Computed values

1. the reaction Sc(Me-amd)2* → Sc(CH3NC(CH3)NCH2)(Me-amd)* + H* on Sc/Si-terminated ScSi(010) (axes c < a < b), Me-amd: N,N'-dimethylacetamidinate: rev-vdW-DF2 (remark: this method missed its lab check) transition-state energy relative to the adsorbed reactant 0.97 eV